Simulation summary

At the MEAM (force field) level, orthorhombic Co1 Ni2 in Immm, no. 71 shows an incompressibility of 202 GPa.